Computed values

crystal; symmetry; system; functional; result
Ga4TiO8; C2/m; evaluated at temperature T = 300 K; r²SCAN; "50% quantile of the κ_L-weighted phonon frequency distribution 92 cm-1; 90% quantile of the κ_L-weighted phonon frequency distribution 225 cm-1"
HfRuPtZn; F-43m; -; PBEsol + spin-orbit coupling; phonon energy at which the cumulative resistivity at 77 K reaches 50% of its total 11 meV
BaZnGeSe4; Ama2; -; r2SCAN and r2SCAN+rVV10; "largest component of the Pockels tensor 4.77 pm/V; largest product of the cubed refractive index and the Pockels coefficient 64.8 pm/V; maximum n³r/ε with ε along the applied field 7.32 pm/V"
CuCdAlTe3; Cm; -; HSE06 + spin-orbit coupling; "Seebeck coefficient along the maximum-conductivity direction at zero doping and T = 900 K -254 μV/K; intrinsic Seebeck coefficient along the second most conductive axis at 900 K -321 μV/K; zero-doping Seebeck coefficient at 900 K in the third most conductive principal direction -563 μV/K"
LaIn(AsO4)2; I-4; evaluated at temperature T = 300 K; r²SCAN; "third- to second-order force ratio F_3/F_2 in percent at classical thermal displacements 14; 4ph percentage of the scattering rate of heat-carrying modes 11; coherences' conductivity κ_C as a percentage of total lattice thermal conductivity 18"
Cu2HgSiTe3Se; Cm; -; r2SCAN+rVV10; "vibrational free energy at 50 K 25 meV atom⁻¹; vibrational free energy at 100 K 18 meV atom⁻¹; vibrational free energy at 200 K -8 meV atom⁻¹; vibrational free energy at 298 K -45 meV atom⁻¹; vibrational free energy at 600 K -203 meV atom⁻¹; vibrational free energy at 1000 K -471 meV atom⁻¹"
CmTeCl; P4/nmm; at 300 K; r2SCAN+rVV10; "κ_L 3.4 W/(m·K); κ_lat without phonon-isotope scattering 3.4 W/(m·K); κ_lat (grain size 100 nm) 2.7 W/(m·K); lattice heat diffusivity 2.2 mm²/s; C_V/V 1.52 MJ/(m³ K); heat-capacity-weighted anharmonic phonon linewidth as a percentage of frequency 2.2"
ScAlCO; R-3m; -; HSE06 + spin-orbit coupling; "intrinsic Seebeck coefficient at 600 K -97 μV/K; intrinsic Seebeck coefficient at 900 K -74 μV/K"